| crystal | case | functional | remark | result |
|---|---|---|---|---|
| cubic gallium arsenide | pair made of a gallium-site vacancy and an arsenic-on-gallium antisite, charge 0, spin 1/2, about C1 symmetry, nucleus: As with 3 Ga at 2.42 to 2.45 Å, 3.66 Å from the atom with the most spin | DD-PBE0 on HSE06 geometries | probably depends on the cell's size; rough, as it's sensitive to the k-mesh | quadrupole coupling constant e²qQ/h of ⁷⁵As -39.7 MHz |
| 4H-silicon carbide | pair made of a scandium-on-silicon substitution and an arsenic-on-silicon substitution, 4H polytype, charge +1, spin 1/2, on the hexagonal site of Si and the quasi-cubic site of Si, about Cs symmetry, nucleus: As with 4 C at 1.88 to 1.94 Å, part of the defect, 5.11 Å from the atom with the most spin | PBEsol on HSE06 geometries | - | quadrupole coupling constant e²qQ/h of ⁷⁵As -20.1 MHz; site spin magnetisation (Voronoi-cell integration) 0.000 electrons |